Y2MnPt9 (P4/mmm)
functional: r²SCAN
density of electronic states at ε_F: 0.78 per eV per atom

Si2TaTiY2 (#115)
functional: r²SCAN
density of electronic states at ε_F: 0.55 per eV per atom

La2BiNiO6 (P21/c)
functional: r2SCAN+U
density of electronic states at ε_F: 0.074 per eV per atom

HfNb6Ta (#38)
functional: r²SCAN
density of electronic states at ε_F: 1.35 per eV per atom

HfSnTi2 (#123)
functional: r²SCAN
density of electronic states at ε_F: 0.96 per eV per atom

Ag3Hf3S8 (#166)
functional: r²SCAN
density of electronic states at ε_F: 0.39 per eV per atom

Hf2YZn6 (#191)
functional: r²SCAN
density of electronic states at ε_F: 0.45 per eV per atom

Fe2Pt (Fd-3m)
functional: r²SCAN
density of electronic states at ε_F: 0.47 per eV per atom

CHfSnTa (#164)
functional: r²SCAN
density of electronic states at ε_F: 0.32 per eV per atom

CaGa2Ge2 (P-3m1)
functional: r²SCAN
density of electronic states at ε_F: 0.14 per eV per atom

NS2Y3 (#164)
functional: r²SCAN
density of electronic states at ε_F: 0.34 per eV per atom

Ca2CoB10 (Pbam)
functional: r²SCAN
density of electronic states at ε_F: 0.047 per eV per atom

VNi2Ir2 (C2/m)
functional: r²SCAN
density of electronic states at ε_F: 1.27 per eV per atom

FrGaGe (#187)
functional: r²SCAN
density of electronic states at ε_F: 0.016 per eV per atom

As3GaSe4Y8 (#166)
functional: r²SCAN
density of electronic states at ε_F: 0.25 per eV per atom

Fe4PdTi (#216)
functional: r²SCAN
density of electronic states at ε_F: 0.87 per eV per atom

Mg2Zn2Sn (Cmmm)
functional: r²SCAN
density of electronic states at ε_F: 0.32 per eV per atom

YRhH3 (Cmcm)
functional: r²SCAN
density of electronic states at ε_F: 0.098 per eV per atom

LaN6Ta4 (#63)
functional: r²SCAN
density of electronic states at ε_F: 0.19 per eV per atom

La2Ni5Ga3 (Ibam)
functional: r²SCAN
density of electronic states at ε_F: 0.67 per eV per atom

Au8Cu2Ge (#71)
functional: r²SCAN
density of electronic states at ε_F: 0.32 per eV per atom

Ag2Ga3Mg (#26)
functional: r²SCAN
density of electronic states at ε_F: 0.30 per eV per atom

AuTe4V (#10)
functional: r2SCAN+rVV10
density of electronic states at ε_F: 0.25 per eV per atom

Al6Ge4La2Pt (#166)
functional: r²SCAN
density of electronic states at ε_F: 0.23 per eV per atom